DFT results

Formula & Symmetry & Method & Mean Br–neighbor distance (7 nearest neighbors) [Å] & Mean Cl–neighbor distance (7 nearest neighbors) [Å] \\
\hline
Li₈H₆O₆BrCl & Pm, #6 & PBE & 2.622 & 2.586 \\